At the HSE06 on r2SCAN geometries level, an O atom (bonded to 2 In, 1 Ga and 1 Zn; 2.90 Å from the defect) at an O vacancy (charge +2; the missing O was bonded to 3 In and 1 Zn; nearest metals In at 2.2 Å, In at 2.3 Å, In at 2.6 Å, Zn at 2.7 Å and Ga at 3.1 Å) in a-InGaZnO4 cooled at a rate of 3 × 10¹² K/s (remark: such values missed their lab check; a learned potential made the glass) shows a quadrupole coupling C_Q of ¹⁷O of 2.15 MHz.